First-principles data

Zr6CI12 in #148 was studied in hybrid DFT (HSE06), where its calculated Eg equals 0.62 eV.
Within hybrid DFT (HSE06), C10H14N2NiO6 in #4 is found to have a calculated Eg of 4.15 eV.
Sc5CAs2 in Pbam was studied in DFT (r2SCAN), where its calculated Eg equals 0.00 eV.
Within hybrid DFT (HSE06), Li2CrO3 in #15 is found to have a calculated Eg of 3.52 eV.
Within hybrid DFT (HSE06), beta′-LiZr2(PO4)3 is found to have a calculated Eg of 6.29 eV.
Within DFT (r2SCAN), IrCuZn6 in Pmm2 is found to have a calculated Eg of 0.00 eV.
Within hybrid DFT (HSE06), LuCuS2 in Pnma is found to have a calculated Eg of 2.71 eV.
MnCr2VTe6 in #146 was studied in hybrid DFT (HSE06), where its calculated Eg equals 0.00 eV.